Simulation summary

Task: estimate the PW91 result for hexagonal TiBaTe3 in P63/mmc, hexagonal.
Answer: density of states within about 0.4 eV of the Fermi level 0.486 states/eV per atom